First-principles data

Crystal  System  Method  Remark  Result
Sc-substituted wurtzite GaN (25% cation-site substitution)  (0001)-oriented film at -2% epitaxial strain, biaxial, one Ga₃₆Sc₁₂N₄₈ special quasirandom structure, uniform switching through the hexagonal layered (h-BN-type) phase  DFT (r2SCAN)  the same calculation in r2SCAN+rVV10 missed its lab check; real films switch at far lower fields  E_c,int from the path's maximum slope, forward direction 37.3 MV/cm; intrinsic coercive field from max. dE/dP along the path, backward switching 38.0 MV/cm
MeSO3H adsorbed on Si(100)-(2×1), with one H on each dimer atom  molecularly adsorbed at 0.85 per nm²  r2SCAN+rVV10  not checked against measurements  adsorbate binding energy E_b (more negative = stronger binding) -0.42 eV
Sc-substituted wurtzite AlN (12.5% cation-site substitution)  cell and ions relaxed to zero stress, single Al₄₂Sc₆N₄₈ SQS cell  DFT (r2SCAN)  -  a 3.164 angstrom; cell parameter c 5.004 angstrom
non-crystalline Si₃N₄ with 4.3 surface NH₂ and 4.3 surface NH per square nanometer  reaction N-H* + AlH3(NMe3) → N-AlH2(NMe3)* + H2 (AlH3(NMe3) = trihydrido(trimethylamine)aluminium), cell footprint 1.16 nm²  optB88-vdW//r2SCAN+rVV10  not checked against measurements; its edge-sharing tetrahedra may be unusually reactive; one patch of a glass that a learned potential made; the slab has a lower form  adsorbed-product state energy with respect to the isolated reactants -1.24 eV; ΔE_r for non-interacting reactants going to non-interacting products -1.10 eV; annealed-surface reaction energy, separated reactants to separated products -1.32 eV; by-product desorption energy 0.14 eV